Simulation summary

With r2SCAN + spin-orbit coupling, we obtain for hexagonal Rb3Bi in P63/mmc (remark: The undoped crystal's own electrons and holes change the coefficient by 10 μV/K or more up to 10²⁰ per cm³ at 300 K, up to 10²¹ at 600 K and up to 10²¹ at 900 K, and the second set's often at heavier doping and lower temperature too. Those values, of which some even have their sign reversed, hang on the overlap, and on giving electrons and holes the same relaxation time. r2SCAN can close a real gap. HSE06 gives these bands no gap) an undoped Seebeck coefficient at 300 K in the density-of-states scattering model of -15 μV/K, an undoped Seebeck coefficient at 600 K in the density-of-states scattering model of -22 μV/K and an undoped Seebeck coefficient at 900 K in the density-of-states scattering model of -23 μV/K.

Calculations on bismuth oxysulphide in I4/mmm, No. 139 with HSE06 + spin-orbit coupling yield an undoped Seebeck coefficient at 900 K in the density-of-states scattering model of -625 μV/K.